With PBEsol+SOC, we obtain for FePdNi (I4mm) a magnetic moment per atom of 1.23 μB/atom.
With r2SCAN, we obtain for an ultrathin sheet of F4 In2 Pb1 a CBM depth below vacuum of 2.44 eV.